DFT results

HSE06 (relaxed in HSE06) run on O-site vacancy in 3:1 In:Ga amorphous oxide (cation atomic ratio) (remark: a learned potential made the glass; not checked against measurements) finished: std. dev. over samples of the long-range hopping barrier from the deepest site, charge +2 = 0.23 eV
r2SCAN-D4//PBE0-D3(BJ) run on gas-phase reaction Ti(OMe)4 → TiH(OMe)3 + HCHO (remark: not checked against measurements; the saddle lies below the separated products) finished: enthalpy of activation at 298 K (one step) = 228.2 kJ mol⁻¹
BEEF-vdW on rescaled rev-vdW-DF2 geometries run on Ru in place of one Mo atom 2.5 Å below the Mo(111) surface (remark: the same calculation in rev-vdW-DF2 missed its lab check on pure metals) finished: substitution energy E_sub (Ru on the Mo site, elemental solid reference states) = 0.55 eV, segregation energy relative to the equivalent site 5.2 Å below the surface (negative if this site is favored) = 0.00 eV
r2SCAN ΔSCF on r2SCAN+rVV10 geometries run on clean α-Al2O3(0001) surface, N atom (bonded to 2 C and Zr, and to Al of the surface; one of 3 alike) of intact adsorbed Zr(NEtMe)4, surface coverage 0.73 nm⁻² (remark: its lab check passed, but had no case like this) finished: N 1s core-electron binding energy (CEBE) from the adsorbate-free substrate's vacuum level on a scale anchored to one measured line = 403.45 eV
r2SCAN on r2SCAN+rVV10 geometries run on Hf2Si2O5N2 in non-crystalline form, reaction Hf-O + HF → Hf-F + H-O of one molecule with one Hf-O bond, one 2.04 Å bond picked for low TS energy and forming Hf–O–Hf angles of 100° and 143°, with 2 N and 3 O on the attacked Hf and 3 Hf on the leaving O (remark: barely checked against measurements; a learned potential made the glass; probably about 0.2 eV too low, to judge by coupled cluster on molecules; the search is unsure in glasses with a metal; the attacked bond doesn't fully break) finished: ΔE‡ (relative to the separated gas molecule and glass) = -0.60 eV, activation energy relative to the molecule's lowest-energy state next to the bond = 0.11 eV
PBEsol ΔSCF on r2SCAN+rVV10 geometries run on Ru(0001)-p(2×2)-O (θ = 1/4, hcp sites), C atom (bonded to H and 2 C, and to Ru of the surface; C-C 1.42 to 1.51 Å, C-surface Ru 2.17 Å) of intact adsorbed thiophene, surface coverage 0.99 nm⁻² (remark: not checked against measurements; partly dissociated, with a bond stretched by over 18%; a bond of the surface opens) finished: core-level C 1s binding-energy shift (relative to C bonded to H and 2 C in gaseous thiophene, after adding the adsorbate-free surface's work function) = -1.24 eV
rev-vdW-DF2 run on Ta(HBr)(NH2)Br on N-terminated ε-TaN(10-11) finished: total net Bader charge summed over the adsorbate atoms = 0.48 e, adsorbate-induced work function change, one adsorbate per 1.12 nm² = -0.21 eV, harmonic ν_max of the adsorbate = 3411 cm^-1
HSE06 + Boltzmann transport with a constant mean free path run on scandium monogermanide (Cmcm), r2SCAN-optimized geometry with lattice parameters c < a < b (remark: the same calculation in r2SCAN missed its lab check; so anisotropic that a polycrystal's value can lie far from the mean) finished: nH(295 K) from the magnitude of the mean Hall coefficient = 2.40 ×10²² cm⁻³, Hall mobility per nanometre of carrier mean free path (T = 295 K) = 1.64 cm²/(V s)
ωB97M-V//ωB97X-D3(BJ) run on SiOBr⁻(g) → SiBr(g) + O⁻(g) (remark: not checked against measurements) finished: energy of dissociation at 0 K = 7.42 eV
rev-vdW-DF2 run on Ge in place of one Si atom 4.2 Å below the Si-terminated MnP-type RhSi(011) surface, axes b < a < c finished: Δz of Ge from the topmost clean-surface atoms (positive outward) = -4.22 Å, off-center displacement of Ge = 0.03 Å, d_min(Ge–Rh) = 2.46 Å, d_min(Ge–Si) = 2.70 Å, Ge Bader charge = 0.41 e, maximum relaxation distance of any host atom = 0.08 Å
r2SCAN on r2SCAN+rVV10 geometries run on a-SiO2 functionalized with OH at 4.1 groups/nm², C atom (in a molecule with no bond to the surface; bonded to 2 H and 2 C; C-C 1.52 Å) of intact adsorbed butanal, surface coverage 0.69 nm⁻² (remark: one small patch, and a learned potential made the glass; the surface is metastable, as it has a lower form; at best metastable, as a reacted form is lower) finished: Q_Bader of C (ground state) = 0.06 e, Bader charge on core-ionised C, counting the hole's positive charge = -1.08 e, ΔN_Bader of the adsorbate (core-hole state minus ground state, overestimates charge transfer) = 0.06
ωB97M-V//r2SCAN+rVV10 run on MeOH adsorbed on bare Si0.5Ge0.5(100), with buckled dimers (p(2×2)), non-dissociative adsorption, θ = 0.82 nm⁻² (remark: the same calculation in r2SCAN+rVV10 missed its lab check; one random arrangement of the alloy) finished: electronic adsorption energy ΔE_ads, exothermic negative = -1.31 eV